Computed values

## magnesium and vanadium co-doped zinc blende AlN, 25 at.% Mg and 12.5 at.% V on the cation sublattice, stress-free, Al30Mg12V6N48 SQS supercell, one configuration
r²SCAN+rVV10 results
remark: not checked against measurements
ΔE relative to wurtzite: 62.8 meV per formula unit

## cubic (B1) Al0.67Sc0.33N with 8.33% cation-site Ti and 8.33% anion-site C substitution, stress-free, Al28Sc16Ti4C4N44 SQS supercell, one configuration
HSE06 on r²SCAN+rVV10 geometries results
remark: the same calculation in r2SCAN+rVV10 missed its lab check; sensitive to the k-mesh or electronic state
ΔE relative to wurtzite: 74.9 meV per formula unit

## lithium and hafnium co-doped zinc blende GaN, 2.08 at.% Li and 4.17 at.% Hf on the cation sublattice, stress-free, Ga45Hf2LiN48 SQS supercell, one configuration
r²SCAN+rVV10 results
remark: not checked against measurements
ΔE relative to wurtzite: 24.6 meV per formula unit

## rock salt-type AlN:Li,Ti (2.08% Li, 4.17% Ti, relative to all cations), stress-free, Al45Ti2LiN48 SQS supercell, one configuration
GGA-PBEsol results
remark: the same calculation in r2SCAN+rVV10 missed its lab check
ΔE relative to wurtzite: 159.0 meV per formula unit